Compound & Space group & System & Theory & Remark & Workfunction [eV] \\
\hline
monoclinic Pt$_{4}$GeSi & C2/m & (100) surface, film thickness 6.6 Å & r2SCAN+SOC & - & 5.03 \\
trigonal TiNbAlC & P$\bar{3}$m1 & (11$\bar{2}$0) surface, film thickness 6.1 Å & PBEsol & - & 3.44 \\
Fe & - & (001) slab, around 7 angstroms thick, outermost iron swapped out for cobalt & PBE & - & 4.05 \\
hexagonal NbCrGe & P$\bar{6}$2m & (10$\bar{1}$0) surface, film thickness 11.6 Å & revPBE & doubtful & 3.90 \\
D022-TiGa$_{3}$ & - & (100) surface, film thickness 5.7 Å & r²SCAN & - & 4.40 \\
Ni2Cu3 & R-3m & (10-11) surface, 8.7 Å film & PBE & - & 4.62 \\
monoclinic Mg$_{3}$Zn$_{2}$O$_{5}$ & C2/m & (100) surface, film thickness 17.3 Å & LDA & - & 5.13 \\
tetragonal TiMoN & I4$_{1}$md & (110) surface, film thickness 7.4 Å & PBEsol & - & 3.56 \\
Nb2V2CN3 & Cm & (010) surface, 4.6 Å film & r²SCAN & - & 3.92 \\
rhombohedral TaGe$_{2}$Sb & R3m & (11$\bar{2}$0) surface, film thickness 7.3 Å & PBEsol & - & 4.67 \\
tetragonal Au$_{3}$Cu & P4/mmm & (110) surface, film thickness 6.1 Å & PBEsol & - & 5.12 \\
Mg3Sn & P63/mmc & (0001) surface, 10.3 Å film & r2SCAN+SOC & - & 3.67 \\
HfTaSe$_{4}$ & - & chlorine on the selenium site (next to 1 Hf and 2 Ta) in a sheet, -3% in-plane biaxial strain, 4.17% Cl doping & r²SCAN & - & 5.13 \\
L12 PdCu$_{3}$ & - & (111) surface, film thickness 10.6 Å & PBEsol & - & 5.01 \\
orthorhombic NiCuAl & Imm2 & (010) surface, film thickness 6.6 Å & PBE & - & 4.35 \\
IrNiSi2 & Pmn21 & (100) surface, 5.2 Å film & LDA & - & 4.84 \\